Calculated properties

layered perovskite NaLaTiO₄ | DFT (r2SCAN) | magnetic moment: 0.0 μB/atom
Ba3Zn2Al [C2/c] | DFT (r2SCAN) | magnetic moment: 0.0 μB/atom
Ga3VO7 [R3m] | DFT (r2SCAN) | magnetic moment: 0.0 μB/atom
InNb₃O₉ [P2₁/m] | r2SCAN+rVV10 | magnetic moment: 0.0 μB/atom
NaAgGe [Pnma] | DFT (r2SCAN) | magnetic moment: 0.0 μB/atom
Tb₂HfAl₉ [P4/mmm] | DFT (r2SCAN) (remark: 4f moments left out) | magnetic moment: 0.0 μB/atom
Na₂Rh₁₂Sb₇ [P6̄] | DFT (r2SCAN) | magnetic moment: 0.0 μB/atom
InMoS₂ [P6̄m2] | DFT (r2SCAN) | magnetic moment: 0.0 μB/atom
Mg₂PdCu₃ [R3̄m] | DFT (r2SCAN) | magnetic moment: 0.0 μB/atom
Sr₁₆AlGe₇O₃₂ [P1] | r2SCANh (remark: the magnetic order is undecided) | magnetic moment: 0.0 μB/atom
Sr₂Au₃Si [Pmm2] | DFT (r2SCAN) | magnetic moment: 0.0 μB/atom
Zn₁₇FeW₁₈N₃₆ [C2/m] | DFT (r2SCAN) | magnetic moment: 0.0 μB/atom
ScAuAl₂ [Cmcm] | r2SCAN+rVV10 | magnetic moment: 0.0 μB/atom
Ba₂Ce₂O₅ [Pbam] | DFT (r2SCAN) (remark: the magnetic order is undecided) | magnetic moment: 0.0 μB/atom
BaPtGe [P213] | r2SCAN+rVV10 | magnetic moment: 0.0 μB/atom
ZnNiAl₄O₈ [F4̄3m] | r2SCAN+U | magnetic moment: 0.0 μB/atom
1T-NbTe2 [P-3m1] | r2SCAN+D4 (remark: the magnetic order is undecided) | magnetic moment: 0.0 μB/atom
Bi2InS4 [Pbam] | r2SCAN+rVV10 | magnetic moment: 0.0 μB/atom
Li₂CdIn [F4̄3m] | DFT (r2SCAN) | magnetic moment: 0.0 μB/atom
Hf2AsTe2 [R-3m] | r2SCAN+D4 | magnetic moment: 0.0 μB/atom
Bi3AlSi6O18 [P3] | r2SCANh | magnetic moment: 0.0 μB/atom
Mg₂TeO₅ [Cmcm] | hybrid DFT (HSE06) | magnetic moment: 0.0 μB/atom
Y3SbTe2 [Immm] | r2SCAN+rVV10 | magnetic moment: 0.0 μB/atom
AgSn₂P [R3̄m] | DFT (r2SCAN) | magnetic moment: 0.0 μB/atom
SrHfP2 [R-3m] | hybrid DFT (HSE06) | magnetic moment: 0.0 μB/atom
Ce₄GeTe₃ [I4/mmm] | r2SCAN+rVV10 | magnetic moment: 0.0 μB/atom
Ca3Al3TaSi2O14 [P321] | DFT (r2SCAN) | magnetic moment: 0.0 μB/atom
ZrGeTe₄ [Cmc2₁] | vdW-DF3-opt2 | magnetic moment: 0.0 μB/atom
Fe2WO6 [P42/mnm] | DFT (r2SCAN) | magnetic moment: 0.0 μB/atom
TaVO₅ [Pnma] | DFT (r2SCAN) | magnetic moment: 0.0 μB/atom
SrSm₂Se₄ [I4̄2d] | r2SCAN+rVV10 (remark: 4f moments left out) | magnetic moment: 0.0 μB/atom
Sc₄SeS₃ [Cmmm] | DFT (LDA) | magnetic moment: 0.0 μB/atom